amorphous indium gallium zinc oxide with an atomic ratio of In:Ga:Zn = 3:2:1, O atom (bonded to 3 In; 3.08 Å from the defect) at interstitial H (charge -1; as a hydroxyl; nearest metals Ga at 2.4 Å, In at 2.5 Å, In at 2.8 Å, In at 3.0 Å and In at 3.6 Å)
functional: r2SCAN meta-GGA
remark: not checked against measurements; a learned potential made the glass; it may ionize in a larger cell; metals trap two of the electrons, and in HSE06 such forms are almost never as stable as charge +1; without the cell's charged background, about 0.2 eV higher per unit of positive charge; with the core hole its sign may differ
initial-state O 1s binding-energy shift (relative to its element's mean in the defect-free film): 0.06 eV
initial-state O 1s binding-energy shift (relative to the same atom without the defect): 0.01 eV